Calculated properties

silicon carbide [#216], B interstitial at the C-core Lomer dislocation, Burgers vector 1/2⟨110⟩, line along ⟨110⟩, glide plane (001), core structure: 5/7 ring, one defect per 12.3 Å of line
functional: r2SCAN meta-GGA
remark: not checked against measurements; the crystal between the cell's cores is strongly sheared
charge transition level ε(+3/+2) in the bulk, relative to the VBM: 0.91 eV
charge transition level ε(+2/+1) in the bulk, relative to the VBM: 1.19 eV

gallium nitride [#186], Li interstitial at the perfect 1/3⟨11-20⟩(0001) screw dislocation, Burgers vector 1/3⟨11-20⟩, line along ⟨11-20⟩, core structure: shuffle set, in the middle of a six-membered ring, one defect per 12.7 Å of line
functional: r2SCAN meta-GGA
remark: not checked against measurements
+1/0 charge-state transition energy at the dislocation core, referenced to the bulk valence band edge: 1.64 eV
0/-1 charge-state transition energy at the dislocation core, referenced to the bulk valence band edge: 1.88 eV